Simulation summary

hydroxylated monoclinic HfO2(-111), with 2.3 terminal OH and 2.3 bridging OH per nm², band of the rock of CH3 bonded to C (mixed with the twist of CH2 bonded to C and S; rock of CH2 bonded to C and S; one mode per cell) at the reacting site after the step OH* + EtSH → SEt* + H2O, 1.3 nm² cell
functional: PBEsol
remark: not checked against measurements; the product may have lower forms; rough, from few k-points
infrared intensity (per cell, summed over both in-plane directions): 0.4 km/mol

non-crystalline In-Zn oxide of metal composition In:Zn = 1:1, O atom (neighbours Zn at 1.93 Å (which has 4 O), In at 2.16 Å (6 O), In at 2.21 Å (5 O), In at 2.23 Å (5 O); 2.73 Å from the defect) at an O vacancy holding one H (charge +1; as H on metal; the missing O was bonded to 2 In and 2 Zn; nearest metals Zn at 1.9 Å, In at 2.1 Å, Zn at 2.6 Å, In at 3.0 Å and In at 3.6 Å)
functional: HSE06 on r2SCAN geometries
remark: such values missed their lab check; a learned potential made the glass
quadrupole coupling C_Q of ¹⁷O: -1.55 MHz
field-gradient asymmetry η: 0.70

aqueous cleavage of the Si-O bond of Si(C(CH3)3)(CH3)2-OSiH3 (a cluster model of a silylated oxide or low-k film) by acid hydrolysis with H3O⁺, extra explicit H2O: 3, etchant: 1 mol/L, pathway: direct, no adduct
functional: ωB97M-V/SMD//B3LYP-D4
remark: this method missed its lab check; the change with temperature is unreliable; probably too high, as the hydronium must stay beside the bond
Gibbs energy barrier at 80 °C (largest rise from the reactants or any minimum reached first): 119.2 kJ/mol
log10 of the Eyring rate per bond in s⁻¹ (80 °C, 1 mol/L of etchant): -4.8
Gibbs energy barrier at 160 °C (largest rise from the reactants or any minimum reached first): 133.8 kJ/mol
log10 of the Eyring rate per bond in s⁻¹ (160 °C, 1 mol/L of etchant): -3.2

NH-terminated TiN(111) (1 ML of NH on the sites of the next N layer), surface Ti atom (bonded to 6 N, and to N of the adsorbate; 0.8 Å below the adsorbate-free surface's top heavy atom) beside adsorbed atomic N, θ = 1.08 nm⁻²
functional: r2SCAN ΔSCF on r2SCAN+rVV10 geometries
remark: its lab check passed, but had no case like this; an idealized termination; its calibration, in a metal, may not carry over; a bond of the surface opens
core-level Ti 2p3/2 binding energy (from the Fermi level, calibrated to one measured line): 454.97 eV

SiCl₄* dissociation to SiCl₃* + Cl* on the Ru/Si termination of CsCl-type RuSi(110), Cl-precovered at 6.2 nm⁻², A = 0.97 nm²
functional: r2SCAN+rVV10//rev-vdW-DF2
remark: the same calculation in rev-vdW-DF2 missed its lab check on clean surfaces' barriers; the search may have missed a lower arrangement of the layer; DFT didn't follow the whole path; the clean surface's value is doubtful
energy of the transition state less that on the clean surface, both relative to the gas: 1.31 eV

third transition state in the aqueous cleavage of the Si-O bond of SiF3-OAl(OH)3⁻ (a cluster model of a silicate of Al) by HF, 3 further explicit waters, etchant at 1 mol/L, associative path; at this point: Si-O forms
functional: B3LYP-D4/C-PCM
Si-O distance (bond to the leaving group): 1.721 Å
magnitude of the imaginary frequency: 83 cm-1
Si-O distance (forming bond): 3.011 Å
angle between the forming bond and the bond to the leaving group: 72 degrees

3R-MoS₂ (space group R3m), Br on the S site, 3a site, CN = 3 (Mo), d_avg = 2.40 Å
functional: r2SCAN+rVV10
distance from the Br atom to its nearest neighbour, Mo (charge 0): 2.61 Å
displacement of the Br atom from the lattice site (charge 0): 0.31 Å
distance from the Br atom to its nearest neighbour, Mo (charge -1): 2.69 Å
displacement of the Br atom from the lattice site (charge -1): 0.35 Å

isolated In adatom at the A step of stepped Cu(111) (square microfacet)
functional: transition-state theory on r2SCAN+rVV10
remark: this method missed its lab check on barriers; only a scale, as the barrier is under 3 kT
rate per path of hopping on the terrace (25 °C): 2.3e+11 s⁻¹
rate per path of hopping on the terrace (100 °C): 3e+11 s⁻¹
rate per path of hopping on the terrace (250 °C): 4.1e+11 s⁻¹
rate per path of hopping on the terrace (400 °C): 4.8e+11 s⁻¹

post-reaction complex for the gas-phase ligand metathesis RhCl₃ + In(CH₃)₃ → Rh(CH₃)Cl₂ + In(CH₃)₂Cl, multiplicity: singlet
functional: ωB97M-V//ωB97X-D3(BJ)
remark: not checked against measurements; a ground state's spin is unsure
enthalpy at 298 K relative to the separated reactants: -308.9 kJ/mol

amorphous 3:2:1 indium-gallium-zinc oxide, O atom (bonded to 2 Ga and 1 Zn; 3.88 Å from the defect) at an O vacancy with one H 2.9 Å away (charge -1; as H on metal; the missing O was bonded to 1 In, 1 Ga and 2 Zn; the metals nearest to the vacant site are Ga at 1.7 Å, In at 1.9 Å, Zn at 2.2 Å, Zn at 2.3 Å and In at 3.6 Å)
functional: r2SCAN
remark: such values missed their lab check; a learned potential made the glass; it may ionize in a larger cell; metals trap two of the electrons, and in HSE06 such forms are almost never as stable as charge +1
quadrupole coupling C_Q of ¹⁷O: 5.10 MHz
field-gradient asymmetry η: 0.56

α-cristobalite SiO₂(101) surface with 4.9 single silanol groups per nm², C atom (in C5H7NiO2; bonded to H and 2 C) of the adsorbed product of the step O-H* + Ni(acac)2 → O-Ni(acac)* + Hacac, θ = 0.61 nm⁻²
functional: PBEsol ΔSCF on r2SCAN+rVV10 geometries
remark: not checked against measurements; the product may have lower forms
core-level C 1s binding-energy shift (relative to C bonded to H and 2 C in gaseous Ni(acac)2): 0.50 eV

Si-substituted cubic BN (F-43m) ([Si] = 2.7×10²¹ cm⁻³, 3.12% of N sites), periodic impurity array (q = 0), undoped r2SCAN latt. params., site sym. 3m, w/o SOC
functional: HSE06 on r2SCAN geometries
remark: not checked against measurements
computed band gap of the undoped host: 5.785 eV

Hg(C₃H₄N₂)₂(H₂O)₃²⁺ (aq), square pyramidal, singlet, ligand bound by 2 ring N, protonated at ring N ×2; ligand, in any protonation state: imidazole
functional: B3LYP-D4/C-PCM with 12 explicit outer waters
mean bond length from Hg to the ligand's ring N: 2.075 Å
mean bond length from Hg to water: 2.723 Å
number of hydrogen bonds donated to the outer waters: 7
number of hydrogen bonds accepted from the outer waters: 2

the aqueous cleavage of the Zr-O bond of Zr(OH)3-OZr(OH)3 (a cluster model of ZrO2) by HO2⁻ (keeping its O-O bond), 3 further explicit waters, etchant at 1 mol/L, a path on which the metal first binds the new group
functional: ωB97M-V/SMD//B3LYP-D4
remark: this method missed its lab check; in ωB97M-V/SMD it lies below a neighboring minimum, so is no barrier from that side; includes the metal's uptake of water; the metal may hold too few waters; forms with a further bridge, which can be much lower, were left out
Gibbs energy of the second transition state relative to the separated reactants (H transfer, 25 °C): -124.9 kJ/mol

vapor-phase oxidative addition (OA) step CoCl₂ + CH₄ → CoH(CH₃)Cl₂
functional: PW6B95-D3(BJ)//ωB97X-D3(BJ)
remark: the same calculation in ωB97M-V missed its lab check on transition metals' reaction enthalpies; spin-contaminated; a species has a lower, rearranged form
reaction enthalpy at 298 K: 222.8 kJ/mol

the reaction Ir(Me-amd)(CO)* → Ir(Me-amd)* + CO* on Si-terminated IrSi(011) (axes b < a < c) precovered with 15.3 Si per nm², 1.57 nm² cell, Me-amd: N,N'-dimethylacetamidinate
functional: optB88-vdW//rev-vdW-DF2
remark: this method puts whole depositions too far uphill; the surface itself rearranges; the layer rearranges into a higher form than its reference, and a lower one may exist; the layer is metastable
reaction energy (each species adsorbed separately): 0.06 eV

V_As close to the interface of Al₂O₃ and As-terminated GaAs(001), 3.6 Å into the GaAs from interface 1, the upper As-terminated (001) face of GaAs against Al2O3, at a site bonded to 4 Ga
functional: HSE06
remark: one site in one model; one charge is only metastable; includes a wider rearrangement of the stack; the defect moves or rebonds away from this site; this method missed its lab check; includes rebonding
vertical level above valence band of GaAs (charge +2 to +1): 0.56 eV
relaxation energy after the vertical transition (charge +2 to +1): 1.08 eV
mass-weighted displacement ΔQ between the charge states (+2/+1): 16.1 amu^½ Å

intermediate in the aqueous oxidation of the Si-Si bond of Si(OH)3-Si(OH)3 (a cluster model of silicon) by HO2⁻, 3 further explicit waters, etchant at 1 mol/L, multistep oxidation; at this point: with the bond whole
functional: ωB97M-V/SMD//B3LYP-D4
Si-Si Wiberg bond order (bond to the leaving group): 0.77
intrinsic atomic orbital charge on the central Si: 1.43 e
intrinsic atomic orbital charge on the leaving Si: 1.41 e

γ-InSe (R3m) with 3.12 % of the Se atoms substituted by Cl, i.e. 5.3×10²⁰ Cl per cm³, bulk layered crystal, neutral periodic doping, site neighboring 3 In on the upper (+z) half of its layer, lattice not relaxed after doping (undoped r2SCAN+rVV10), without SOC
functional: HSE06 on r2SCAN+rVV10 geometries
remark: this method missed its lab check
computed change in the band gap (undoped host with as many electrons in jellium): -0.030 eV

gaseous CHF2Cl, name: chlorodifluoromethane
functional: ωB97M-V//ωB97X-D3(BJ)
Cl 3p share of the extra electron's orbital in the fragmented anion: 79 %
C 2p share of the extra electron's orbital in the fragmented anion: 13 %
F 2p share of the extra electron's orbital in the fragmented anion: 5 %
root-mean-square radius of the extra electron's orbital in the fragmented anion: 1.9 Å

bare tetragonal SrTiO3(001), SrO-ended, ordered monolayer of the thiol C6H6S (R-SH → RS* + H*, R = phenyl, H* on a surface anion), 4.95 molecules/nm², 3 per cell
functional: rev-vdW-DF2
remark: this kind of calculation missed its lab check; protons moved, so the layer isn't quite the equation's product
monolayer thickness (from the uncoated surface's top atom to the molecules', not counting H): 6.5 Å

rhombohedral LiNbO₃ (space group R3c), vanadium on the Nb site
functional: DD-RSH-CAM
distance from the V atom to its nearest neighbour, O (charge 0): 1.68 Å
displacement of the V atom from the lattice site (charge 0): 0.09 Å
distance from the V atom to its nearest neighbour, O (charge -1): 1.69 Å
displacement of the V atom from the lattice site (charge -1): 0.07 Å
distance from the V atom to its nearest neighbour, O (charge -2): 1.98 Å
displacement of the V atom from the lattice site (charge -2): 0.08 Å

Sn:HfO₂ in the antipolar Pbca phase, 6.25 cation% Sn, polar-phase (111) in-plane lattice, ε∥ = +2%, this phase in its lowest-energy epitaxial orientation, single quasirandom Hf₃₀Sn₂O₆₄ supercell
functional: PBEsol
remark: not checked against measurements
shortest edge of the pseudocubic cell: 5.046 Å
middle edge of the pseudocubic cell: 5.085 Å
longest edge of the pseudocubic cell: 5.265 Å

monoclinic Ga₂O₃, N–Li defect pair (N(O)–Liᵢ), charge +1, spin 1/2, on the O site with 3 Ga at a mean 1.87 Å, about C1 symmetry, nucleus: Li with 4 O at 1.74 to 2.22 Å and 2 Ga at 2.30 to 2.36 Å, part of the defect, 4.63 Å from the atom with the most spin
functional: DD-PBE0 on HSE06 geometries
isotropic ⁷Li hyperfine coupling a: 0.21 MHz
axial ⁷Li hyperfine coupling b (A∥ = a + 2b): 0.32 MHz
quadrupole coupling eQVzz/h of ⁷Li: -0.42 MHz
net spin on the atom (in its Voronoi cell): 0.000 electrons

sinoite (Si₂N₂O), Al–O defect pair (Al(Si)–O(N)), charge -1, spin 1/2, about C1 symmetry, nucleus: Si with 1 O at 1.62 Å and 2 N at 1.74 to 1.75 Å, with the most spin
functional: DD-PBE0 on HSE06 geometries
remark: this charge is never the stable one
net spin on the atom (in its Voronoi cell): 0.625 electrons

Si(001) with an overlayer of HfO₂, O vacancy (charge +2; 2.7 Å into the amorphous HfO2 from the interface; nearest its centre are O at 1.0 Å, Hf at 2.2 Å and Hf at 2.3 Å) in a stack
functional: PBEsol on HSE06 geometries
remark: atoms' shifts narrowly missed their lab check; one small model of the interface; includes a wider rearrangement of the stack; atoms move off their sites
initial-state O 1s binding-energy shift caused by the defect (one atom 3.2 Å from the defect's centre): 0.35 eV
initial-state Hf 4f binding-energy shift caused by the defect (one atom 3.4 Å from the defect's centre): 0.49 eV
initial-state O 1s binding-energy shift caused by the defect (one atom 3.5 Å from the defect's centre): 0.03 eV
initial-state Si 2p binding-energy shift caused by the defect (one atom 3.5 Å from the defect's centre): 0.22 eV
initial-state O 1s binding-energy shift caused by the defect (one atom 3.7 Å from the defect's centre): 0.19 eV

vapor-phase oxidative addition (OA) step RuCl₂(CO)₂ + CH₄ → RuH(CH₃)Cl₂(CO)₂
functional: ωB97X-D3(BJ)
remark: a species has a lower, rearranged form
reaction entropy at 298 K and 1 bar: -134.8 J/(mol K)
zero-point contribution to the reaction enthalpy: 2.0 kJ/mol

Ru(0001), with a quarter layer of O in hcp hollows (2×2), C atom (bonded to 2 H, N and C; C-N 1.47 Å, C-C 1.52 Å; one of 2 alike) of intact adsorbed SiH2(NEt2)2, coverage 0.57 per nm²
functional: RPBE ΔSCF on r2SCAN+rVV10 geometries
remark: not checked against measurements; partly dissociated, with a bond stretched by over 18%; at best metastable, as a reacted form is lower; a bond of the surface opens
core-level C 1s binding-energy shift (relative to C bonded to 2 H, N and C in gaseous SiH2(NEt2)2, after adding the adsorbate-free surface's work function): -0.57 eV

3C-SiC (space group F-43m), F on C's site, net spin 1 μB at charge +2 and 0 μB at charge +1
functional: r2SCAN
mass-weighted displacement ΔQ between the charge states (+2/+1): 4.27 amu^½ Å
largest displacement of an atom between the charge states (+2/+1): 0.70 Å

non-crystalline In-Zn oxide of metal composition In:Zn = 1:2, Zn atom (bonded to 5 O at 1.95 to 2.46 Å), defect-free, melt-quenched sample 4
functional: LAK on r2SCAN geometries
remark: such values missed their lab check; a learned potential made the glass
quadrupole coupling C_Q of ⁶⁷Zn: -17.4 MHz

adsorbed SiH₄ reacting with adsorbed F to give adsorbed SiH₃ plus adsorbed HF on the Si-terminated (101̄2) surface of NbSi₂ precovered with 16.3 F per nm², A = 1.53 nm²
functional: r2SCAN+rVV10//rev-vdW-DF2
remark: the same calculation in rev-vdW-DF2 missed its lab check on clean surfaces' barriers; the surface itself rearranges; it may split as it lands; the layer rearranges into a higher form than its reference, and a lower one may exist; the layer has a lower arrangement that the search missed; may include a further rebuilding of the surface; only an estimate, as no saddle converged
activation barrier from the separately adsorbed reactants: 2.98 eV

additional Cd atom in porous low-k organosilicate (SiCOH) containing two CH3 groups for every three Si, EF halfway between the valence and conduction band edges
functional: PBEsol on r2SCAN geometries
remark: not checked against measurements; the glass is a bond-switching model; no lower charge was tried
most stable charge state: 0.00 e